Relaxed structures from a DFT study of an adlayer of PtCp on Pt(111)

They can include metastable forms and reference structures, such as a clean host or a free molecule. Learned potentials proposed many of the starting structures, and made any amorphous part.

A slab (C15H15Pt103), relaxed in rev-vdW-DF2 with the first 50 atoms held:
133
Lattice="13.9799 0 0 -6.99 12.107 0 0 0 27.5" pbc="T T F"
Pt 0 0 6
Pt 2.796 0 6
Pt 5.592 0 6
Pt 8.388 0 6
Pt 11.184 0 6
Pt -1.398 2.421 6
Pt 1.398 2.421 6
Pt 4.194 2.421 6
Pt 6.99 2.421 6
Pt 9.786 2.421 6
Pt -2.796 4.843 6
Pt 0 4.843 6
Pt 2.796 4.843 6
Pt 5.592 4.843 6
Pt 8.388 4.843 6
Pt -4.194 7.264 6
Pt -1.398 7.264 6
Pt 1.398 7.264 6
Pt 4.194 7.264 6
Pt 6.99 7.264 6
Pt -5.592 9.686 6
Pt -2.796 9.686 6
Pt 0 9.686 6
Pt 2.796 9.686 6
Pt 5.592 9.686 6
Pt 0 1.614 8.283
Pt 2.796 1.614 8.283
Pt 5.592 1.614 8.283
Pt 8.388 1.614 8.283
Pt 11.184 1.614 8.283
Pt -1.398 4.036 8.283
Pt 1.398 4.036 8.283
Pt 4.194 4.036 8.283
Pt 6.99 4.036 8.283
Pt 9.786 4.036 8.283
Pt -2.796 6.457 8.283
Pt 0 6.457 8.283
Pt 2.796 6.457 8.283
Pt 5.592 6.457 8.283
Pt 8.388 6.457 8.283
Pt -4.194 8.878 8.283
Pt -1.398 8.878 8.283
Pt 1.398 8.878 8.283
Pt 4.194 8.878 8.283
Pt 6.99 8.878 8.283
Pt -5.592 11.3 8.283
Pt -2.796 11.3 8.283
Pt 0 11.3 8.283
Pt 2.796 11.3 8.283
Pt 5.592 11.3 8.283
Pt 4.189 0.804 10.537
Pt 12.578 0.795 10.533
Pt 2.799 3.224 10.548
Pt 8.395 3.228 10.532
Pt 11.188 3.224 10.534
Pt -1.386 5.647 10.535
Pt 1.399 5.647 10.537
Pt 4.197 5.642 10.54
Pt 6.993 5.638 10.538
Pt 2.8 8.064 10.533
Pt 5.596 8.063 10.541
Pt 8.396 8.068 10.544
Pt 4.202 10.49 10.531
Pt 1.402 0.787 10.558
Pt 7.004 0.796 10.557
Pt 9.765 0.789 10.58
Pt 0.016 3.206 10.558
Pt 5.579 3.21 10.569
Pt 9.799 5.668 10.565
Pt -2.786 8.079 10.567
Pt 0.011 8.092 10.586
Pt -4.178 10.503 10.576
Pt -1.393 10.467 10.589
Pt 1.395 10.492 10.569
Pt 7.01 10.475 10.562
Pt 5.673 0.083 12.751
Pt 1.358 2.435 12.835
Pt 9.798 2.421 12.843
Pt 12.56 2.405 12.846
Pt 0.006 4.831 12.846
Pt 2.807 4.848 12.838
Pt 8.4 4.829 12.844
Pt 1.428 7.233 12.847
Pt 4.203 7.245 12.847
Pt 6.975 7.24 12.833
Pt 2.838 9.652 12.81
Pt 5.573 9.671 12.848
Pt 4.189 12.095 12.849
Pt 6.932 12.1 12.847
Pt 4.244 2.464 12.883
Pt 7.031 2.472 12.852
Pt -2.776 4.809 12.852
Pt 5.606 4.859 12.851
Pt -1.352 7.199 12.852
Pt 9.788 7.185 12.863
Pt -2.742 9.584 12.884
Pt 8.321 9.679 12.853
Pt -4.256 12.066 12.861
Pt 0.052 9.654 12.988
Pt 1.409 12.104 12.99
Pt -2.597 11.385 14.845
Pt 2.824 1.621 14.913
Pt -4.315 8.83 14.896
C 0.312 10.163 15.015
C 1.035 11.49 15.044
H 2.117 11.488 15.254
H 0.903 9.308 15.379
C 7.207 0.293 15.791
H 0.554 3.431 15.774
C -0.954 10.378 15.787
H 7.481 1.327 16.006
H 7.13 7.915 16.026
H 3.08 4.332 16.115
H 9.227 6.199 16.137
C 1.373 2.871 16.218
H -1.365 9.528 16.334
C -0.938 11.742 16.29
C 2.712 3.349 16.398
C 9.246 7.245 16.438
C 8.132 8.155 16.375
H 0.432 0.878 16.65
C 1.311 1.517 16.683
C -5.389 9.437 16.827
C -3.598 7.959 16.933
H 7.991 10.342 16.876
C 3.486 2.287 16.969
C 2.613 1.154 17.148
H -2.606 7.543 17.087
H 5.503 0.006 17.16
H 4.539 2.34 17.235
C -4.005 9.313 17.172
H 2.888 0.201 17.589
H -3.373 10.102 17.571

A slab (C15H15Pt103), relaxed in rev-vdW-DF2 with the first 50 atoms held:
133
Lattice="13.9799 0 0 -6.99 12.107 0 0 0 27.5" pbc="T T F"
Pt 0 0 6
Pt 2.796 0 6
Pt 5.592 0 6
Pt 8.388 0 6
Pt 11.184 0 6
Pt -1.398 2.421 6
Pt 1.398 2.421 6
Pt 4.194 2.421 6
Pt 6.99 2.421 6
Pt 9.786 2.421 6
Pt -2.796 4.843 6
Pt 0 4.843 6
Pt 2.796 4.843 6
Pt 5.592 4.843 6
Pt 8.388 4.843 6
Pt -4.194 7.264 6
Pt -1.398 7.264 6
Pt 1.398 7.264 6
Pt 4.194 7.264 6
Pt 6.99 7.264 6
Pt -5.592 9.686 6
Pt -2.796 9.686 6
Pt 0 9.686 6
Pt 2.796 9.686 6
Pt 5.592 9.686 6
Pt 0 1.614 8.283
Pt 2.796 1.614 8.283
Pt 5.592 1.614 8.283
Pt 8.388 1.614 8.283
Pt 11.184 1.614 8.283
Pt -1.398 4.036 8.283
Pt 1.398 4.036 8.283
Pt 4.194 4.036 8.283
Pt 6.99 4.036 8.283
Pt 9.786 4.036 8.283
Pt -2.796 6.457 8.283
Pt 0 6.457 8.283
Pt 2.796 6.457 8.283
Pt 5.592 6.457 8.283
Pt 8.388 6.457 8.283
Pt -4.194 8.878 8.283
Pt -1.398 8.878 8.283
Pt 1.398 8.878 8.283
Pt 4.194 8.878 8.283
Pt 6.99 8.878 8.283
Pt -5.592 11.3 8.283
Pt -2.796 11.3 8.283
Pt 0 11.3 8.283
Pt 2.796 11.3 8.283
Pt 5.592 11.3 8.283
Pt 1.402 0.8 10.546
Pt 6.999 0.799 10.541
Pt 9.784 0.791 10.536
Pt 12.577 0.799 10.54
Pt 8.388 3.223 10.531
Pt 11.196 3.223 10.529
Pt 1.405 5.645 10.544
Pt 4.201 5.646 10.542
Pt 9.794 5.643 10.543
Pt 2.806 8.067 10.539
Pt 4.198 10.48 10.54
Pt 4.208 0.81 10.553
Pt 0.018 3.216 10.558
Pt 2.8 3.224 10.555
Pt 5.584 3.22 10.559
Pt -1.389 5.663 10.564
Pt 6.996 5.662 10.575
Pt -2.798 8.079 10.551
Pt 0.001 8.063 10.551
Pt 5.615 8.061 10.579
Pt 8.383 8.062 10.567
Pt -4.167 10.505 10.572
Pt -1.397 10.49 10.562
Pt 1.381 10.469 10.57
Pt 7.006 10.488 10.561
Pt 5.641 0.015 12.841
Pt 13.934 0.017 12.847
Pt 7.016 2.413 12.844
Pt 9.797 2.393 12.834
Pt 12.572 2.405 12.848
Pt 5.602 4.832 12.839
Pt 8.392 4.785 12.84
Pt 11.201 4.778 12.845
Pt 2.807 4.855 12.847
Pt 9.792 7.138 12.791
Pt 1.42 7.247 12.84
Pt 4.186 7.254 12.837
Pt 8.325 9.72 12.825
Pt 1.363 2.443 12.869
Pt 4.241 2.444 12.879
Pt 0.012 4.822 12.853
Pt -1.385 7.192 12.868
Pt -2.788 9.728 12.873
Pt 0.054 9.693 12.869
Pt 2.821 9.674 12.856
Pt 5.574 9.69 12.857
Pt -4.201 12.1 12.852
Pt 1.424 12.102 12.851
Pt 4.185 12.1 12.851
Pt 6.981 7.245 13.018
Pt -4.274 8.814 14.849
Pt 2.794 1.619 14.857
Pt -1.38 8.817 14.908
C 6.974 7.358 15.138
H 6.451 6.412 15.359
H 5.237 8.81 15.384
C 6.28 8.582 15.611
C 8.334 7.436 15.771
H 8.892 6.518 15.971
H 1.344 8.601 15.984
H -0.331 6.519 16.432
C 0.325 8.668 16.357
C 7.108 9.323 16.407
C -0.559 7.568 16.605
C 8.385 8.63 16.569
H 0.026 10.89 16.58
H -4.526 11.375 16.59
C 2.619 0.341 16.702
H 4.868 0.542 16.68
C 3.89 1.011 16.737
H 0.517 1.147 16.707
C 1.587 1.333 16.749
C -0.377 9.886 16.683
C 3.636 2.424 16.8
C 2.22 2.623 16.809
H 4.391 3.206 16.802
H 1.711 3.583 16.822
H 6.86 10.28 16.867
C -1.81 8.098 17.061
C -1.688 9.533 17.11
H -2.68 7.516 17.35
H -2.468 10.223 17.419
H -4.971 8.758 17.459

A slab (C15H15Pt103), relaxed in rev-vdW-DF2 with the first 50 atoms held:
133
Lattice="13.9799 0 0 -6.99 12.107 0 0 0 27.5" pbc="T T F"
Pt 0 0 6
Pt 2.796 0 6
Pt 5.592 0 6
Pt 8.388 0 6
Pt 11.184 0 6
Pt -1.398 2.421 6
Pt 1.398 2.421 6
Pt 4.194 2.421 6
Pt 6.99 2.421 6
Pt 9.786 2.421 6
Pt -2.796 4.843 6
Pt 0 4.843 6
Pt 2.796 4.843 6
Pt 5.592 4.843 6
Pt 8.388 4.843 6
Pt -4.194 7.264 6
Pt -1.398 7.264 6
Pt 1.398 7.264 6
Pt 4.194 7.264 6
Pt 6.99 7.264 6
Pt -5.592 9.686 6
Pt -2.796 9.686 6
Pt 0 9.686 6
Pt 2.796 9.686 6
Pt 5.592 9.686 6
Pt 0 1.614 8.283
Pt 2.796 1.614 8.283
Pt 5.592 1.614 8.283
Pt 8.388 1.614 8.283
Pt 11.184 1.614 8.283
Pt -1.398 4.036 8.283
Pt 1.398 4.036 8.283
Pt 4.194 4.036 8.283
Pt 6.99 4.036 8.283
Pt 9.786 4.036 8.283
Pt -2.796 6.457 8.283
Pt 0 6.457 8.283
Pt 2.796 6.457 8.283
Pt 5.592 6.457 8.283
Pt 8.388 6.457 8.283
Pt -4.194 8.878 8.283
Pt -1.398 8.878 8.283
Pt 1.398 8.878 8.283
Pt 4.194 8.878 8.283
Pt 6.99 8.878 8.283
Pt -5.592 11.3 8.283
Pt -2.796 11.3 8.283
Pt 0 11.3 8.283
Pt 2.796 11.3 8.283
Pt 5.592 11.3 8.283
Pt 4.181 0.804 10.535
Pt 2.793 3.234 10.54
Pt 5.602 3.228 10.534
Pt 8.403 3.219 10.543
Pt -1.391 5.648 10.542
Pt 4.193 5.646 10.535
Pt 9.811 5.632 10.546
Pt 7.008 5.653 10.533
Pt 2.799 8.06 10.53
Pt 5.597 8.069 10.541
Pt 4.205 10.5 10.534
Pt 1.407 0.813 10.554
Pt 7 0.802 10.57
Pt 9.771 0.782 10.582
Pt 12.608 0.814 10.599
Pt -0.003 3.222 10.561
Pt 11.194 3.194 10.551
Pt 1.376 5.642 10.557
Pt -2.788 8.071 10.553
Pt 0.011 8.1 10.584
Pt 8.393 8.086 10.558
Pt -4.184 10.487 10.552
Pt -1.38 10.48 10.571
Pt 1.4 10.494 10.576
Pt 6.996 10.5 10.55
Pt 2.822 0.043 12.839
Pt 5.65 0.075 12.775
Pt 1.426 2.441 12.846
Pt 4.217 2.473 12.835
Pt 8.379 4.837 12.847
Pt 11.143 4.835 12.832
Pt 2.827 4.853 12.847
Pt 5.604 4.862 12.838
Pt -1.374 7.235 12.838
Pt 1.434 7.249 12.845
Pt 6.986 7.242 12.849
Pt 9.776 7.216 12.839
Pt 4.213 7.253 12.846
Pt -2.789 9.586 12.836
Pt 2.843 9.652 12.81
Pt 5.592 9.663 12.837
Pt 13.971 0.004 12.877
Pt 9.772 2.402 12.852
Pt 12.583 2.384 12.933
Pt 7.005 2.473 12.852
Pt 0.058 4.852 12.87
Pt 8.388 9.61 12.866
Pt 4.193 12.087 12.86
Pt 0.028 9.654 12.997
Pt 1.39 12.093 12.995
Pt -2.604 11.315 14.841
Pt -1.422 4.134 14.865
Pt -5.528 11.237 14.893
C 0.291 10.151 15.037
C 1.009 11.482 15.05
H 2.089 11.48 15.269
H 0.89 9.297 15.388
C 7.171 0.293 15.786
C -0.971 10.365 15.816
H 7.425 1.336 15.974
H 5.964 10.329 16.145
H -0.439 0.867 16.291
H -2.257 6.554 16.332
C -0.962 11.739 16.294
H -1.389 9.522 16.375
C 6.918 10.756 16.446
C 0.237 0.055 16.546
H 10.163 4.352 16.613
C -1.907 5.549 16.555
H 0.33 5.784 16.592
C 11.246 4.38 16.699
C -0.541 5.14 16.691
H 8.197 8.943 16.792
C 8.1 10.025 16.794
C -1.876 3.259 16.923
C -0.516 3.726 16.922
C 1.599 0.184 16.952
H 5.44 0.033 17.125
H 2.144 1.115 17.085
H 11.775 2.232 17.058
H 0.376 3.122 17.062
C -4.848 10.967 17.116
H -3.851 10.721 17.469

A slab (C15H15Pt103), relaxed in rev-vdW-DF2 with the first 50 atoms held:
133
Lattice="13.9799 0 0 -6.99 12.107 0 0 0 27.5" pbc="T T F"
Pt 0 0 6
Pt 2.796 0 6
Pt 5.592 0 6
Pt 8.388 0 6
Pt 11.184 0 6
Pt -1.398 2.421 6
Pt 1.398 2.421 6
Pt 4.194 2.421 6
Pt 6.99 2.421 6
Pt 9.786 2.421 6
Pt -2.796 4.843 6
Pt 0 4.843 6
Pt 2.796 4.843 6
Pt 5.592 4.843 6
Pt 8.388 4.843 6
Pt -4.194 7.264 6
Pt -1.398 7.264 6
Pt 1.398 7.264 6
Pt 4.194 7.264 6
Pt 6.99 7.264 6
Pt -5.592 9.686 6
Pt -2.796 9.686 6
Pt 0 9.686 6
Pt 2.796 9.686 6
Pt 5.592 9.686 6
Pt 0 1.614 8.283
Pt 2.796 1.614 8.283
Pt 5.592 1.614 8.283
Pt 8.388 1.614 8.283
Pt 11.184 1.614 8.283
Pt -1.398 4.036 8.283
Pt 1.398 4.036 8.283
Pt 4.194 4.036 8.283
Pt 6.99 4.036 8.283
Pt 9.786 4.036 8.283
Pt -2.796 6.457 8.283
Pt 0 6.457 8.283
Pt 2.796 6.457 8.283
Pt 5.592 6.457 8.283
Pt 8.388 6.457 8.283
Pt -4.194 8.878 8.283
Pt -1.398 8.878 8.283
Pt 1.398 8.878 8.283
Pt 4.194 8.878 8.283
Pt 6.99 8.878 8.283
Pt -5.592 11.3 8.283
Pt -2.796 11.3 8.283
Pt 0 11.3 8.283
Pt 2.796 11.3 8.283
Pt 5.592 11.3 8.283
Pt 1.403 0.801 10.538
Pt 4.211 0.82 10.537
Pt 7.007 0.804 10.542
Pt 9.796 0.775 10.549
Pt 2.798 3.224 10.536
Pt 5.616 3.237 10.534
Pt 11.193 3.224 10.542
Pt 1.405 5.638 10.539
Pt 4.204 5.646 10.533
Pt 2.809 8.075 10.533
Pt -4.162 10.492 10.534
Pt -1.39 10.497 10.549
Pt 12.582 0.798 10.558
Pt -0.017 3.217 10.56
Pt 8.417 3.215 10.551
Pt 9.796 5.648 10.554
Pt -1.386 5.67 10.571
Pt 6.998 5.674 10.577
Pt -2.79 8.069 10.554
Pt 0.006 8.063 10.553
Pt 5.604 8.084 10.575
Pt 8.383 8.054 10.563
Pt 1.389 10.469 10.569
Pt 4.225 10.494 10.609
Pt 6.995 10.489 10.57
Pt 5.609 0.033 12.836
Pt 2.813 0.056 12.838
Pt 1.433 2.438 12.847
Pt 4.213 2.435 12.841
Pt 6.99 2.418 12.846
Pt 9.758 2.415 12.846
Pt -2.768 4.811 12.841
Pt 2.818 4.833 12.846
Pt 5.593 4.826 12.843
Pt 8.383 4.802 12.846
Pt 1.43 7.24 12.837
Pt 4.181 7.233 12.811
Pt 9.799 7.169 12.828
Pt -2.789 9.741 12.835
Pt -5.618 9.752 12.767
Pt 1.398 12.088 12.848
Pt 0.027 0.041 12.859
Pt -1.342 2.432 12.877
Pt 0.041 4.824 12.855
Pt -1.372 7.196 12.889
Pt 0.035 9.688 12.865
Pt 2.818 9.663 12.857
Pt 4.208 12.066 12.907
Pt 6.994 7.227 12.992
Pt 5.628 9.666 13.004
Pt -4.343 8.897 14.837
Pt 11.175 1.658 14.868
Pt -1.437 8.853 14.903
C 6.744 7.716 15.037
C 6.019 9.043 15.053
H 4.94 9.033 15.275
H 6.152 6.857 15.387
C 8.008 7.933 15.811
C 6.848 9.962 15.788
H 6.597 11.008 15.963
H 1.067 7.971 16.154
H 0.527 10.633 16.214
C 7.994 9.306 16.293
H 8.433 7.089 16.362
C 0.124 8.425 16.45
H 9.806 3.699 16.512
C -0.161 9.839 16.497
H -1.467 3.633 16.627
H 8.895 1.155 16.719
C 10.419 2.813 16.658
C 11.848 2.778 16.718
C 9.936 1.461 16.757
C -1.065 7.729 16.843
C 11.074 0.598 16.876
H 13.284 1.059 16.924
C 12.257 1.408 16.858
H -1.181 6.65 16.894
C -1.514 10.009 16.913
H 4.054 11.62 16.947
H -2.036 10.957 17.012
C -2.078 8.702 17.136
H -5.397 9.708 17.122
H -3.075 8.488 17.511

A slab (C20H20Pt104), relaxed in rev-vdW-DF2 with the first 50 atoms held:
144
Lattice="13.9799 0 0 -6.99 12.107 0 0 0 27.5" pbc="T T F"
Pt 0 0 6
Pt 2.796 0 6
Pt 5.592 0 6
Pt 8.388 0 6
Pt 11.184 0 6
Pt -1.398 2.421 6
Pt 1.398 2.421 6
Pt 4.194 2.421 6
Pt 6.99 2.421 6
Pt 9.786 2.421 6
Pt -2.796 4.843 6
Pt 0 4.843 6
Pt 2.796 4.843 6
Pt 5.592 4.843 6
Pt 8.388 4.843 6
Pt -4.194 7.264 6
Pt -1.398 7.264 6
Pt 1.398 7.264 6
Pt 4.194 7.264 6
Pt 6.99 7.264 6
Pt -5.592 9.686 6
Pt -2.796 9.686 6
Pt 0 9.686 6
Pt 2.796 9.686 6
Pt 5.592 9.686 6
Pt 0 1.614 8.283
Pt 2.796 1.614 8.283
Pt 5.592 1.614 8.283
Pt 8.388 1.614 8.283
Pt 11.184 1.614 8.283
Pt -1.398 4.036 8.283
Pt 1.398 4.036 8.283
Pt 4.194 4.036 8.283
Pt 6.99 4.036 8.283
Pt 9.786 4.036 8.283
Pt -2.796 6.457 8.283
Pt 0 6.457 8.283
Pt 2.796 6.457 8.283
Pt 5.592 6.457 8.283
Pt 8.388 6.457 8.283
Pt -4.194 8.878 8.283
Pt -1.398 8.878 8.283
Pt 1.398 8.878 8.283
Pt 4.194 8.878 8.283
Pt 6.99 8.878 8.283
Pt -5.592 11.3 8.283
Pt -2.796 11.3 8.283
Pt 0 11.3 8.283
Pt 2.796 11.3 8.283
Pt 5.592 11.3 8.283
Pt 4.196 0.792 10.549
Pt 6.994 0.805 10.55
Pt 9.794 0.805 10.534
Pt 2.822 3.214 10.511
Pt 5.606 3.234 10.55
Pt 9.797 5.638 10.543
Pt -1.401 5.652 10.542
Pt -2.78 8.068 10.543
Pt 8.391 8.07 10.525
Pt 1.404 10.487 10.534
Pt 4.209 10.484 10.517
Pt 1.396 0.777 10.558
Pt 12.602 0.805 10.576
Pt -0.006 3.224 10.554
Pt 8.386 3.209 10.566
Pt 11.212 3.206 10.582
Pt 7.001 5.647 10.576
Pt 1.399 5.657 10.555
Pt 4.219 5.667 10.558
Pt 0.034 8.058 10.582
Pt 2.808 8.055 10.576
Pt 5.589 8.052 10.592
Pt -4.186 10.485 10.576
Pt -1.382 10.504 10.565
Pt 7.006 10.505 10.592
Pt 1.327 2.471 12.739
Pt 2.718 4.879 12.739
Pt 4.232 2.4 12.781
Pt -4.137 7.231 12.84
Pt 2.81 9.706 12.811
Pt 5.58 9.693 12.83
Pt 1.427 12.09 12.84
Pt 4.183 12.085 12.811
Pt 7.072 2.425 12.88
Pt 9.823 2.4 12.866
Pt -2.777 4.824 12.864
Pt 8.454 4.813 12.855
Pt -0.048 4.871 12.854
Pt 5.675 4.872 12.861
Pt -1.372 7.257 12.864
Pt 7.01 7.259 12.875
Pt -2.738 9.643 12.854
Pt -5.577 9.671 12.875
Pt 0.037 9.664 12.866
Pt -4.178 12.021 12.861
Pt -1.36 12.035 12.878
Pt 12.592 2.399 13.01
Pt 1.423 7.267 13.011
Pt 4.215 7.266 12.997
Pt 6.999 12.088 12.998
Pt 2.65 1.72 14.837
Pt 4.031 4.109 14.837
Pt 5.622 1.595 14.931
Pt 8.464 8.029 14.882
C -0.23 0.455 15.039
C 3.687 7.235 15.039
C -1.004 1.753 15.08
C 2.177 7.256 15.081
H 11.892 1.709 15.268
H 1.673 8.217 15.269
H 4.172 8.16 15.39
H 6.202 11.68 15.39
C 1.035 0.717 15.802
C -0.218 2.69 15.824
C 4.094 6.01 15.801
C 1.758 6.107 15.825
H 7.985 0.232 15.928
H -0.53 3.711 16.042
H 0.718 5.867 16.044
C 7.108 0.732 16.335
C 0.969 2.08 16.301
C 2.881 5.384 16.302
H 5.042 6.018 16.347
H -5.489 11.999 16.349
H 7.787 2.868 16.526
H -3.41 6.808 16.547
H -1.385 11.172 16.492
C 5.848 0.114 16.651
C 7.003 2.128 16.668
H 8.1 5.702 16.695
C 9.636 7.348 16.684
H -3.676 9.497 16.699
C 8.329 6.763 16.756
C -4.484 8.773 16.758
H 6.297 7.731 16.931
C 7.377 7.833 16.872
C 8.095 9.069 16.873
H 7.648 10.057 16.933
H 1.541 2.483 17.14
H 2.818 4.689 17.142
C 4.977 1.118 17.172
C 5.693 2.367 17.182
H 3.96 0.962 17.523
H 5.312 3.319 17.541

A slab (C20H20Pt104), relaxed in rev-vdW-DF2 with the first 50 atoms held:
144
Lattice="13.9799 0 0 -6.99 12.107 0 0 0 27.5" pbc="T T F"
Pt 0 0 6
Pt 2.796 0 6
Pt 5.592 0 6
Pt 8.388 0 6
Pt 11.184 0 6
Pt -1.398 2.421 6
Pt 1.398 2.421 6
Pt 4.194 2.421 6
Pt 6.99 2.421 6
Pt 9.786 2.421 6
Pt -2.796 4.843 6
Pt 0 4.843 6
Pt 2.796 4.843 6
Pt 5.592 4.843 6
Pt 8.388 4.843 6
Pt -4.194 7.264 6
Pt -1.398 7.264 6
Pt 1.398 7.264 6
Pt 4.194 7.264 6
Pt 6.99 7.264 6
Pt -5.592 9.686 6
Pt -2.796 9.686 6
Pt 0 9.686 6
Pt 2.796 9.686 6
Pt 5.592 9.686 6
Pt 0 1.614 8.283
Pt 2.796 1.614 8.283
Pt 5.592 1.614 8.283
Pt 8.388 1.614 8.283
Pt 11.184 1.614 8.283
Pt -1.398 4.036 8.283
Pt 1.398 4.036 8.283
Pt 4.194 4.036 8.283
Pt 6.99 4.036 8.283
Pt 9.786 4.036 8.283
Pt -2.796 6.457 8.283
Pt 0 6.457 8.283
Pt 2.796 6.457 8.283
Pt 5.592 6.457 8.283
Pt 8.388 6.457 8.283
Pt -4.194 8.878 8.283
Pt -1.398 8.878 8.283
Pt 1.398 8.878 8.283
Pt 4.194 8.878 8.283
Pt 6.99 8.878 8.283
Pt -5.592 11.3 8.283
Pt -2.796 11.3 8.283
Pt 0 11.3 8.283
Pt 2.796 11.3 8.283
Pt 5.592 11.3 8.283
Pt 4.183 0.803 10.528
Pt 6.995 0.803 10.543
Pt 9.801 0.803 10.533
Pt 0.011 3.217 10.54
Pt 5.597 3.232 10.542
Pt 11.184 3.22 10.533
Pt -1.409 5.654 10.52
Pt 6.981 5.655 10.546
Pt 9.78 5.657 10.534
Pt -2.786 8.072 10.539
Pt 8.379 8.078 10.526
Pt -1.391 10.502 10.549
Pt 1.407 10.487 10.53
Pt 4.211 10.483 10.528
Pt 1.393 0.791 10.562
Pt 12.611 0.786 10.577
Pt 8.374 3.213 10.56
Pt 2.818 3.256 10.599
Pt 1.411 5.641 10.6
Pt 4.17 5.642 10.637
Pt 5.568 8.04 10.59
Pt 0.036 8.05 10.568
Pt 2.811 8.053 10.57
Pt -4.198 10.483 10.568
Pt 7.007 10.496 10.601
Pt 4.249 2.34 12.764
Pt 1.295 2.43 12.798
Pt -0.15 4.844 12.795
Pt 8.44 4.829 12.838
Pt 11.153 4.832 12.842
Pt 5.703 4.881 12.815
Pt -4.147 7.244 12.836
Pt -1.379 7.27 12.848
Pt 0.026 9.685 12.843
Pt 2.819 9.719 12.826
Pt 5.577 9.699 12.84
Pt -4.186 11.999 12.82
Pt 1.431 12.095 12.832
Pt 4.19 12.097 12.841
Pt 7.086 2.433 12.871
Pt 9.813 2.402 12.86
Pt 12.531 2.408 12.853
Pt 6.987 7.274 12.851
Pt -2.75 9.645 12.853
Pt 8.394 9.664 12.91
Pt -1.354 12.028 12.852
Pt 1.412 7.349 12.954
Pt 4.206 7.253 13.016
Pt 6.982 12.101 13.046
Pt 2.54 4.866 13.089
Pt 2.762 1.638 14.834
Pt 4.288 3.952 14.852
C 2.085 6.964 14.886
Pt 8.425 7.954 14.887
Pt 5.714 1.614 14.964
C 3.593 7.129 15.039
C 1.865 5.5 15.098
C 0.028 0.155 15.164
H 0.847 5.132 15.265
H 12.241 1.569 15.411
H 3.931 8.093 15.447
H 6.52 11.303 15.396
H 1.47 7.647 15.502
C -0.689 1.368 15.633
H 8.213 0.201 15.692
C 1.396 0.278 15.776
C 4.043 5.944 15.843
C 2.942 5.035 16.01
H -1.028 10.852 16.016
H -5.012 11.483 15.982
C 7.3 0.541 16.18
C 0.133 2.142 16.402
H 7.488 5.614 16.401
C -0.88 11.87 16.37
H 10.143 6.147 16.455
C 1.432 1.488 16.556
H 4.866 6.043 16.553
C 7.941 6.582 16.605
C 9.345 6.865 16.633
C 7.074 1.844 16.743
H 7.794 2.658 16.768
C 7.239 7.821 16.82
H 6.161 7.956 16.838
H -0.132 3.099 16.852
H 2.724 4.443 16.904
C -4.464 8.271 16.867
H -3.514 8.797 16.925
C 5.149 0.575 17.043
C 8.212 8.856 16.982
H 7.991 9.906 17.154
H 4.149 0.271 17.337
C 5.739 1.867 17.265
H 2.057 1.644 17.44
H 5.266 2.705 17.77
